Calculated properties

When the (100) surface of CaMn2Ge2 in I4/mmm (7.9 Å film) is calculated with r²SCAN, the density of states within about 0.2 eV of the Fermi level is 0.601 states/eV per atom, the spin polarisation near the Fermi level is -14.15 % and the largest spin moment on one atom is 3.530 μB.